First-principles data

DFT (PBEsol) predicts that cubic Mn4RuTa [F-43m] ((111) plane strained biaxially by +2%, remaining dimensions unchanged) has a lowest optical phonon at the zone centre (negative if imaginary) of 88.29 cm⁻¹.

r2SCAN+D3(BJ)-ATM gives HgHfCl6 [R-3] a lowest optical phonon at the zone centre (negative if imaginary) of 42.99 cm⁻¹, a mean electronic relative permittivity of 4.147, a long-wavelength refractive index (mean over directions) of 2.037 and a birefringence (extraordinary less ordinary index) of 0.057.

DFT (r2SCAN) predicts that rhombohedral BaCa2O6Se [R-3] ((0001) plane strained biaxially by +2%, remaining dimensions unchanged) has a lowest optical phonon at the zone centre (negative if imaginary) of 86.22 cm⁻¹, a mean electronic relative permittivity of 3.546, a long-wavelength refractive index (mean over directions) of 1.883 and a birefringence (extraordinary less ordinary index) of -0.010.

DFT (PBEsol) predicts that cubic GdInPd2 [Fm-3m] ((001) plane strained biaxially by +1%) has a lowest optical phonon at the zone centre (negative if imaginary) of 70.51 cm⁻¹.

BEEF-vdW gives orthorhombic B2GaInP4 [Amm2] a lowest optical phonon at the zone centre (negative if imaginary) of 60.79 cm⁻¹.

DFT (PBEsol) gives tetragonal MgTe4Zn3 [P-4m2] a lowest optical phonon at the zone centre (negative if imaginary) of 40.38 cm⁻¹, a mean electronic relative permittivity of 8.050 and a long-wavelength refractive index (mean over directions) of 2.837.

SevenNet-l3i5 (machine-learned potential) gives RbMgAuSe2 [P2/c] a lowest optical phonon at the zone centre (negative if imaginary) of 15.65 cm⁻¹.

DFT (r2SCAN) predicts that tetragonal MoNi [P4/mmm] (in the unit cell of MoIr) (remark: doubtful: the cells may be in different spin or electronic states, so their differences needn't come from the stated change) has a lowest optical phonon at the zone centre (negative if imaginary) of 133.9 cm⁻¹.

HSE06+D3 predicts that rhombohedral ClH6IO2 [R3m] has a lowest optical phonon at the zone centre (negative if imaginary) of 57.02 cm⁻¹.

DFT (PBEsol) predicts that CaLa2Cu [P4mm] has a lowest optical phonon at the zone centre (negative if imaginary) of 52.96 cm⁻¹.

DFT (r2SCAN) gives Fe2Pt3 [I4/mmm] (on the lattice of Fe2Ni3) a lowest optical phonon at the zone centre (negative if imaginary) of 113.9 cm⁻¹.

PET-OMat-S (machine-learned potential) predicts that Mn2FeNi [Pmm2] (at 4 GPa) has a lowest optical phonon at the zone centre (negative if imaginary) of 136.0 cm⁻¹.